CuGaTeS (space group Cc) by r2SCAN+rVV10 → shear modulus 33 GPa, Young's modulus 86 GPa
SrPd4Si2 (space group P42/mnm) by DFT-r2SCAN → shear modulus 50 GPa, Young's modulus 132 GPa